DFT results

With r2SCAN-D4/SMD//B3LYP-D4 with no outer waters and a literature proton hydration energy, we obtain for the reaction [Cu(NH₂OH)(H₂O)₃]⁺ ⇌ [Cu(NH₂OH)(OH)] + 2 H₂O + H⁺ in aqueous solution (ligand, in any protonation state: hydroxylamine) (remark: the same calculation in ωB97M-V/SMD missed its lab check; the method's mean absolute error on like measurements is 4.0 log units) a dissociation constant (pKa, 25 °C) of 5.8.
With r2SCAN+rVV10, we obtain for the etch step (*O)3Si(OH) + HCl(g) → (*O)3SiCl + H2O(g) (HCl replacing OH) on amorphous SiO2 with 4.1 OH per nm² (at a site where one Si atom starts bonded to O at 1.60, O at 1.63, O at 1.64, O at 1.64 Å, 1.45 nm² cell) (remark: this method missed its lab check on barriers; one patch of a glass that a learned potential made; one site of one small amorphous model; the surface is metastable, as it has a lower form) an activation barrier relative to the adsorbed state of 1.11 eV, an E_TS − E_separated reactants of 0.72 eV and a reverse activation barrier relative to the adsorbed products of 0.71 eV.
Calculations on a Cuᵢ center in α-aluminum(III) oxide (R3̄c) (most favourable atomic arrangement for each defect charge) with DD-r2SCAN (remark: the supercell may bias an open shell's anisotropy; not checked against measurements) yield a sensitivity of the defect formation energy to biaxial tensile strain in the (001) plane, charge state +3, electron chemical potential at the VBM of 77 meV/% and a linear coefficient of E_f(ε) for uniaxial stress in the [100] direction, ε > 0 in tension, charge state +3, ε_F at the VBM of 27 meV/%.
With HSE06 on r2SCAN geometries, we obtain for heavily doped Si (Fd-3m) with B substituting for 0.781% of the host atoms (3.9×10²⁰ cm⁻³) (periodic charge-neutral doping, pristine r2SCAN lattice constants, SOC not included) (remark: not checked against measurements) an E_F depth below E_V (undoped host in the RBA, same hole density p) of 0.162 eV and a Fermi-level density of states N(E_F) for the same number of holes in rigid host bands of 3.7e+21 per eV per cm³.
Calculations on Si on P's site in zinc-blende AlP (F-43m) with DFT-HSE06 yield a nearest-neighbor Si-Al distance (charge state +1) of 2.44 Å, a distance of the Si atom from the lattice site, charge +1 of 0.09 Å, a nearest-neighbor Si-Al distance (charge state 0) of 2.40 Å and a distance of the Si atom from the lattice site, charge 0 of 0.09 Å.
With r2SCAN with semicore states, we obtain for an O atom (bonded to 2 In and 2 Zn at 1.95 to 2.40 Å) in amorphous InGaZnO_x (In/Ga/Zn molar ratio 1/1/4) (melt-quench model no. 3, without defects) (remark: such values missed their lab check; a learned potential made the glass) a nuclear quadrupole coupling constant C_Q of ¹⁷O of -3.24 MHz.
Calculations on the ligand transfer Cl* + Zn(C2H5)2 → C2H5* + ZnCl(C2H5), which hands C2H5 to a top Hf atom (originally bonded to 4 O and 3 Cl) on chlorinated monoclinic HfO2(-111), with 9.2 Cl per nm² (1.31 nm² cell) with ωB97M-V//r2SCAN+rVV10 (remark: not checked against measurements; includes the strain of a crowded layer) yield a pre-reaction adsorption energy, negative for a bound state of -0.62 eV.
With r2SCAN ΔSCF on r2SCAN+rVV10 geometries, we obtain for a Cl atom (in Cl2OW; bonded to W; one of 2 alike) of reacted WOCl4 (split into Cl2OW (on Si) and 2 × Cl (on Si)) on bare (100)-oriented silicon surface with asymmetric dimers in a primitive (2×2) pattern (adsorbed at a surface density of 0.85 × 10¹⁴ per cm²) (remark: not checked against measurements; other products may be lower) a Cl 2p3/2 CLS in the initial-state approximation, relative to Cl bonded to W in isolated WOCl₄ molecules of 0.21 eV.
Calculations on an O atom (bonded to 4 In; 3.04 Å from the defect) at an O vacancy holding one H (charge -1; as H on metal; the missing O was bonded to 3 In and 1 Ga; nearest metals Ga at 1.3 Å, In at 1.7 Å, In at 2.6 Å, In at 2.6 Å and In at 3.7 Å) in amorphous In-Ga oxide (In:Ga = 3:1) with HSE06 on r2SCAN geometries (remark: such values missed their lab check; a learned potential made the glass; metals trap two of the electrons, and in HSE06 such forms are almost never as stable as charge +1) yield a nuclear quadrupole coupling constant C_Q of ¹⁷O of 2.22 MHz.
Calculations on the reaction Zn(acac)* + Cl* + Hacac(g) → Zn(acac)2* + HCl(g) at a top Zn atom (originally bonded to 4 Cl) on (100) facet of δ-ZnCl₂ (lateral cell area of 1.82 nm²) with HSE06-D3(BJ)//r2SCAN+rVV10 (remark: not checked against measurements) yield a reaction energy ΔE for taking up the ligand of 0.75 eV.
With optB88-vdW//rev-vdW-DF2, we obtain for the reaction CH3CH2CH2CH2* → CH3CH2CHCH2* + H* on Rh(211) (remark: the same calculation in rev-vdW-DF2 missed its lab check) an E_a from the adsorbed reactant of 0.14 eV.
With transition-state theory on ωB97M-V//r2SCAN+rVV10, we obtain for tetrakis(ethylmethylamido)hafnium adsorbed on amorphous Si₃N₄ with 4.3×10¹⁴ cm⁻² NH₂ and 4.3×10¹⁴ cm⁻² NH (at a gas pressure of 10 Pa, in a 2.33 nm² simulation cell) (remark: not checked against measurements; one patch of a glass that a learned potential made; the slab has a lower form) a log₁₀ of the equilibrium fractional surface coverage of the undissociated molecule at 250 °C, reactions excluded of -5.1.